Simulation summary

| crystal | symmetry | method | remark | electron effective mass m* [m₀] |
|---|---|---|---|---|
| ordered Al0.6In0.4P0.6Sb0.4 | Cm | DFT (PBEsol) | doubtful | 0.10 |